Calculations on the gas-phase ion-pair formation e⁻ + HfF2(OH) → HfF2⁺ + OH⁻ + e⁻ with CCSD(T)//ωB97X-D3(BJ) (remark: not checked against measurements) yield a thermodynamic threshold (T = 0 K) of 11.49 eV.

With harmonic transition-state theory on r2SCAN+rVV10//rev-vdW-DF2, we obtain for PF* + * → F* + P* on Si-terminated Mo3Si(110), with * a surface site (remark: the same calculation in rev-vdW-DF2 missed its lab check on barriers) a log10(k1/s⁻¹), forward step, T = 200 °C of 12.3, a log10(k1/s⁻¹), forward step, T = 300 °C of 12.4, a log10(k1/s⁻¹), forward step, T = 400 °C of 12.4 and a log10 of the reverse rate constant in s⁻¹ at 300 °C, per site at unit coverages of -0.3.